Computed values

Task: estimate the r2SCAN meta-GGA result for orthorhombic Ni5Fe (space group #65).
Answer: one-dimensional rms displacement of Fe atoms at 298 K 0.064 Å and one-dimensional rms displacement of Ni atoms at 298 K 0.064 Å

Q: What does r2SCAN meta-GGA give for tetragonal PtBaGe3 (space group #107)?
A: The one-dimensional rms displacement of Ba atoms at 298 K is 0.085 Å, the one-dimensional rms displacement of Pt atoms at 298 K is 0.076 Å and the one-dimensional rms displacement of Ge atoms at 298 K is 0.087 Å.

Q: What does r²SCAN+rVV10 give for tetragonal Zr6Ba2BCl17 (space group #87)?
A: The one-dimensional rms displacement of Ba atoms at 298 K is 0.152 Å, the one-dimensional rms displacement of Zr atoms at 298 K is 0.095 Å, the one-dimensional rms displacement of B atoms at 298 K is 0.092 Å and the one-dimensional rms displacement of Cl atoms at 298 K is 0.134 Å.

Task: estimate the r2SCAN meta-GGA result for monoclinic TiGeO4 (space group #14).
Answer: one-dimensional rms displacement of Ti atoms at 298 K 0.076 Å, one-dimensional rms displacement of Ge atoms at 298 K 0.057 Å and one-dimensional rms displacement of O atoms at 298 K 0.066 Å

Task: estimate the r2SCAN meta-GGA result for tetragonal Ti3PtSr4O12 (space group #83).
Answer: one-dimensional rms displacement of Sr atoms at 298 K 0.083 Å, one-dimensional rms displacement of Pt atoms at 298 K 0.045 Å, one-dimensional rms displacement of Ti atoms at 298 K 0.066 Å and one-dimensional rms displacement of O atoms at 298 K 0.091 Å

Task: estimate the r²SCAN+rVV10 result for LaAgGeTe3 (space group P21/m).
Answer: one-dimensional rms displacement of Ag atoms at 298 K 0.134 Å, one-dimensional rms displacement of La atoms at 298 K 0.100 Å, one-dimensional rms displacement of Ge atoms at 298 K 0.136 Å and one-dimensional rms displacement of Te atoms at 298 K 0.106 Å

Task: estimate the r2SCAN meta-GGA result for rutile-type PdF2 (space group #136).
Answer: one-dimensional rms displacement of Pd atoms at 298 K 0.084 Å and one-dimensional rms displacement of F atoms at 298 K 0.122 Å

Task: estimate the r²SCAN+rVV10 result for triclinic NaBrO2·3H2O (space group #2).
Answer: one-dimensional rms displacement of Na atoms at 298 K 0.152 Å, one-dimensional rms displacement of H atoms at 298 K 0.198 Å, one-dimensional rms displacement of Br atoms at 298 K 0.194 Å and one-dimensional rms displacement of O atoms at 298 K 0.171 Å

Q: What does r²SCAN+U give for Mg2CoV2O8 (space group Cmce)?
A: The one-dimensional rms displacement of Mg atoms at 298 K is 0.075 Å, the one-dimensional rms displacement of Co atoms at 298 K is 0.074 Å, the one-dimensional rms displacement of V atoms at 298 K is 0.061 Å and the one-dimensional rms displacement of O atoms at 298 K is 0.079 Å.

Task: estimate the r²SCAN+rVV10 result for Ba4SiP4 (space group P-43n).
Answer: one-dimensional rms displacement of Ba atoms at 298 K 0.109 Å, one-dimensional rms displacement of Si atoms at 298 K 0.091 Å and one-dimensional rms displacement of P atoms at 298 K 0.106 Å

Task: estimate the r2SCAN meta-GGA result for orthorhombic BaKPO4 (space group #62).
Answer: one-dimensional rms displacement of K atoms at 298 K 0.130 Å, one-dimensional rms displacement of Ba atoms at 298 K 0.090 Å, one-dimensional rms displacement of P atoms at 298 K 0.081 Å and one-dimensional rms displacement of O atoms at 298 K 0.114 Å

Task: estimate the r²SCAN+U+rVV10 result for monoclinic Mn5CoO12 (space group #12).
Answer: one-dimensional rms displacement of Co atoms at 298 K 0.066 Å, one-dimensional rms displacement of Mn atoms at 298 K 0.067 Å and one-dimensional rms displacement of O atoms at 298 K 0.075 Å

Q: What does r2SCAN meta-GGA give for monoclinic Sc4SeS5 (space group #12)?
A: The one-dimensional rms displacement of Sc atoms at 298 K is 0.091 Å, the one-dimensional rms displacement of Se atoms at 298 K is 0.079 Å and the one-dimensional rms displacement of S atoms at 298 K is 0.095 Å.

Q: What does r2SCAN meta-GGA give for ilmenite-type MgNaCl3?
A: The one-dimensional rms displacement of Na atoms at 298 K is 0.149 Å, the one-dimensional rms displacement of Mg atoms at 298 K is 0.121 Å and the one-dimensional rms displacement of Cl atoms at 298 K is 0.133 Å.

Q: What does r²SCAN+U give for monoclinic Ni2ZnAgF8 (space group #12)?
A: The one-dimensional rms displacement of Ag atoms at 298 K is 0.087 Å, the one-dimensional rms displacement of Zn atoms at 298 K is 0.087 Å, the one-dimensional rms displacement of Ni atoms at 298 K is 0.082 Å and the one-dimensional rms displacement of F atoms at 298 K is 0.113 Å.

Q: What does r²SCAN+rVV10 give for orthorhombic AuBa2Se (space group #59)?
A: The one-dimensional rms displacement of Ba atoms at 298 K is 0.120 Å, the one-dimensional rms displacement of Au atoms at 298 K is 0.136 Å and the one-dimensional rms displacement of Se atoms at 298 K is 0.119 Å.

Task: estimate the r2SCAN meta-GGA result for cubic IrTaSi (space group #216).
Answer: one-dimensional rms displacement of Ta atoms at 298 K 0.051 Å, one-dimensional rms displacement of Ir atoms at 298 K 0.052 Å and one-dimensional rms displacement of Si atoms at 298 K 0.065 Å

Task: estimate the r2SCAN meta-GGA result for CuCd2InS4 (space group I-42m).
Answer: one-dimensional rms displacement of Cu atoms at 298 K 0.138 Å, one-dimensional rms displacement of Cd atoms at 298 K 0.124 Å, one-dimensional rms displacement of In atoms at 298 K 0.109 Å and one-dimensional rms displacement of S atoms at 298 K 0.107 Å

Task: estimate the r²SCAN+rVV10 result for vacancy-ordered double perovskite SnCs2I6.
Answer: one-dimensional rms displacement of Cs atoms at 298 K 0.196 Å, one-dimensional rms displacement of Sn atoms at 298 K 0.138 Å and one-dimensional rms displacement of I atoms at 298 K 0.189 Å

Task: estimate the r²SCAN+U result for tetragonal W2Gd2O7 (space group #88).
Answer: one-dimensional rms displacement of Gd atoms at 298 K 0.078 Å, one-dimensional rms displacement of W atoms at 298 K 0.053 Å and one-dimensional rms displacement of O atoms at 298 K 0.078 Å

Q: What does r2SCAN meta-GGA give for cubic Ag3Ge5P6 (space group #217)?
A: The one-dimensional rms displacement of Ag atoms at 298 K is 0.170 Å, the one-dimensional rms displacement of Ge atoms at 298 K is 0.088 Å and the one-dimensional rms displacement of P atoms at 298 K is 0.086 Å.

Q: What does r2SCAN meta-GGA give for 8H-ZnS?
A: The one-dimensional rms displacement of Zn atoms at 298 K is 0.102 Å and the one-dimensional rms displacement of S atoms at 298 K is 0.090 Å.

Q: What does r2SCAN meta-GGA give for orthorhombic ReDy3O7 (space group #20)?
A: The one-dimensional rms displacement of Dy atoms at 298 K is 0.067 Å, the one-dimensional rms displacement of Re atoms at 298 K is 0.054 Å and the one-dimensional rms displacement of O atoms at 298 K is 0.087 Å.

Task: estimate the r2SCAN meta-GGA result for monoclinic La2PN (space group #13).
Answer: one-dimensional rms displacement of La atoms at 298 K 0.088 Å, one-dimensional rms displacement of P atoms at 298 K 0.090 Å and one-dimensional rms displacement of N atoms at 298 K 0.105 Å

Task: estimate the r2SCAN meta-GGA result for orthorhombic AuLa (space group #63).
Answer: one-dimensional rms displacement of La atoms at 298 K 0.104 Å and one-dimensional rms displacement of Au atoms at 298 K 0.111 Å

Q: What does r2SCAN meta-GGA give for NiRh2S4 (space group Fd-3m)?
A: The one-dimensional rms displacement of Ni atoms at 298 K is 0.077 Å, the one-dimensional rms displacement of Rh atoms at 298 K is 0.072 Å and the one-dimensional rms displacement of S atoms at 298 K is 0.076 Å.

Task: estimate the r2SCAN meta-GGA result for B11 AuTi.
Answer: one-dimensional rms displacement of Ti atoms at 298 K 0.070 Å and one-dimensional rms displacement of Au atoms at 298 K 0.077 Å

Q: What does r2SCAN meta-GGA give for Zn2SnSiAs4 (space group I-4)?
A: The one-dimensional rms displacement of Zn atoms at 298 K is 0.107 Å, the one-dimensional rms displacement of Sn atoms at 298 K is 0.091 Å, the one-dimensional rms displacement of Si atoms at 298 K is 0.087 Å and the one-dimensional rms displacement of As atoms at 298 K is 0.089 Å.

Q: What does r2SCAN meta-GGA give for orthorhombic YLu7O12 (space group #24)?
A: The one-dimensional rms displacement of Lu atoms at 298 K is 0.061 Å, the one-dimensional rms displacement of Y atoms at 298 K is 0.061 Å and the one-dimensional rms displacement of O atoms at 298 K is 0.072 Å.

Q: What does r2SCAN meta-GGA give for bowieite (Rh2S3)?
A: The one-dimensional rms displacement of Rh atoms at 298 K is 0.056 Å and the one-dimensional rms displacement of S atoms at 298 K is 0.062 Å.

Task: estimate the r2SCAN meta-GGA result for triclinic Sc3AuO6 (space group #2).
Answer: one-dimensional rms displacement of Au atoms at 298 K 0.056 Å, one-dimensional rms displacement of Sc atoms at 298 K 0.068 Å and one-dimensional rms displacement of O atoms at 298 K 0.075 Å

Q: What does r2SCAN meta-GGA give for tetragonal KHF2?
A: The one-dimensional rms displacement of K atoms at 298 K is 0.136 Å, the one-dimensional rms displacement of H atoms at 298 K is 0.167 Å and the one-dimensional rms displacement of F atoms at 298 K is 0.151 Å.